First-principles data

1. hexagonal GaN, Re<sub>Ga</sub>, charge +3, spin 1/2, about Cs symmetry, nucleus: Ga with 4 N at 1.91 to 2.09 Å, 3.29 Å from the atom with the most spin: PBEsol on HSE06 geometries (remark: the isotropic part lacks core polarization) A<sub>iso</sub>(⁶⁹Ga) 2.80 MHz, ⁶⁹Ga anisotropic hyperfine parameter b (A∥ = a + 2b) 0.63 MHz